[LDA] InAlSe₂Te (Cm, #8): density of states within about 0.2 eV of the Fermi level = 0.102 states/eV per atom
[r2SCAN] V₂Au (C2/m, #12), under uniaxial strain of -2.4% in the [001] direction: density of states within about 0.2 eV of the Fermi level = 0.960 states/eV per atom, energy relative to the unstrained cell = 2.843 meV/atom, uniaxial stress, positive in tension = -2.505 GPa